Computed values

## monoclinic HfO2 (space group P21/c, #14), pair made of oxygen-site fluorine and oxygen-site fluorine, charge -1, spin 1/2, on the O site with 3 Hf at a mean 2.08 Å and the O site with 3 Hf at a mean 2.08 Å, about C1 symmetry, nucleus: Hf with 7 O at 2.07 to 2.24 Å, 3.34 Å from the atom with the most spin
DD-PBE0 on HSE06 geometries results
remark: hardly checked against measurements for such a metal; the orbital term is left out, and may be large; the isotropic part lacks core polarization
¹⁷⁷Hf isotropic hyperfine parameter a_iso: 15.8 MHz
b(¹⁷⁷Hf) in A∥ = a + 2b: 1.67 MHz